rev-vdW-DF2 run on Ni(CO) adsorbed on Ni-terminated δ-Ni2Si(100) (axes b < a < c) precovered with 5.7 CO per nm², 1.05 nm² cell (remark: this method missed its lab check on clean surfaces) finished: ΔE_form (ref. Ni(s), CH4(g), H2O(g), H2(g)) = 1.05 eV, change in adsorbate binding energy from the clean surface (positive = weakened, negative = strengthened) = 0.11 eV
rev-vdW-DF2 run on AlCl3/Al3Sc(111) (Al/Sc termination, acac precoverage 2.5 × 10¹⁴ cm⁻²), 2.03 nm² cell, acac: acetylacetonate (remark: the layer rearranges into a higher form than its reference, and a lower one may exist) finished: net Bader charge of the adsorbate = -0.90 e, ΔΦ_ads = 0.32 eV, harmonic ν_max of the adsorbate = 455 cm⁻¹